Computed values

[PBE0] rhombohedral lanthanum aluminate in R-3c, #167, nearest-neighbor F(O)–Va(Al) pair (remark: the host may rearrange around F_O–v_Al(+2); the host may rearrange around F_O–v_Al(+1); a level of F_O–v_Al may be missing): (2+/+) level relative to the valence band maximum = 0.93 eV